First-principles data

Compound & System & Theory & Remark & Result \\
\hline
Cl(0.5 ML, fourfold hollow)/Cu(100) in a c(2×2) structure & reaction Ru(tmm)(CO)3 → Ru(tmm)(CO)2* + CO* (and then CO leaves to the gas; Ru(tmm)(CO)3 = tricarbonyl(trimethylenemethane)ruthenium), supercell area of 1.01 nm² & r²SCAN+rVV10 & - & Ru–C separation at the saddle point for the bond that breaks 2.95 Å; lower bound on the magnitude of the imaginary vibrational frequency at the transition state 70 cm⁻¹; ZPE contribution to the energy of the transition state measured from the separated reactants -0.02 eV \\
Pt(111) (clean surface) & reaction C4H7O* + H2 → butanal + H* at a full inhibitor layer of butanal (bound by butanal → C4H7O* + ½ H2; 5.4 per nm²), supercell area of 1.67 nm² & optB88-vdW//r²SCAN+rVV10 & r2SCAN+rVV10 missed its lab check on layers' densities and losses; a barrierless path may exist; a higher saddle may lie on the way; an unconfirmed saddle & transition-state energy relative to the separated reactants 0.67 eV \\
Ru(0001) (clean surface) & reaction Ru(EtCp)2 → C14H17Ru* + H* (by C-H scission; Ru(EtCp)2 = bis(ethylcyclopentadienyl)ruthenium) at a full inhibitor layer of butylsilane (bound by SiH3(nBu) → SiC4H10* + H2; 6.3 per nm²), less one molecule per cell,, lateral cell area 1.57 nm², under 10 Pa of gas & transition-state theory on optB88-vdW//r²SCAN+rVV10 & not checked against measurements; from a constrained structure, not a true saddle; the final products' energy is unknown; the reference layer relaxed to a lower form; with estimated vibrations & log10 of the net turnover frequency in s⁻¹ at 150 °C, neglecting competing reactions -46.9; log10 of the net turnover frequency in s⁻¹ at 250 °C, neglecting competing reactions -38.3; log10 of the net turnover frequency in s⁻¹ at 350 °C, neglecting competing reactions -32.3 \\
m-ZrO$_{2}$($\bar{1}$11) hydroxylated with 4.5 bridging OH nm⁻² & reaction O-H* + Ru(EtCp)(dmpd) → O-Ru(EtCp)* + Hdmpd (Ru(EtCp)(dmpd) = (2,4-dimethylpentadienyl)(ethylcyclopentadienyl)ruthenium), supercell area of 1.33 nm² & optB88-vdW//r²SCAN+rVV10 & r2SCAN+rVV10 missed its lab check on barriers & ΔE‡ (from the adsorbed state) 1.37 eV; transition-state energy relative to the separated reactants 0.25 eV \\